{"compound": "Mg3 P4 W1", "space_group": "Pmn2₁, no. 31", "method": "r2SCAN+rVV10", "formation energy [eV per atom]": -0.4}
{"compound": "NiPd2O3", "space_group": "Pm", "method": "r2SCAN+U", "net magnetic moment [μB per atom]": 0.0}